compound, case, functional, remark, result
(CH3)3CNH2 on O-precovered Ru(0001) (9.8 O/nm²), lateral cell area: 1.02 nm², rev-vdW-DF2, this method missed its lab check on clean surfaces, adsorption energy E_ads (negative = bound) -1.68 eV; coverage-induced change in adsorption energy from the clean surface (positive if weaker) -0.25 eV
HCOOH adsorbed on CH2CHCHCH2-precovered Mo(110) with 1.8 CH2CHCHCH2 per nm², lateral cell area: 1.12 nm², RPBE//rev-vdW-DF2, the same calculation in rev-vdW-DF2 missed its lab check on clean surfaces; the layer has a lower arrangement that the search missed, adsorption energy E_ads (negative = bound) -0.53 eV; coverage-induced change in adsorption energy from the clean surface (positive if weaker) 0.14 eV
ScCp3 adsorbed on Al/Sc-terminated Al3Sc(111) precovered with 15.3 Al per nm², lateral cell area: 2.03 nm², r2SCAN+rVV10//rev-vdW-DF2, the same calculation in rev-vdW-DF2 missed its lab check on clean surfaces; the surface itself rearranges, adsorption energy E_ads (negative = bound) -0.94 eV; coverage-induced change in adsorption energy from the clean surface (positive if weaker) 0.53 eV
"EtSH adsorbed on hydroxylated α-Al2O3(0001), with 5.1 terminal OH and 5.1 bridging OH per nm²", associative (non-dissociative) adsorption at 0.73 nm⁻², r2SCAN+rVV10, not checked against measurements, adsorption energy (negative if bound) -0.69 eV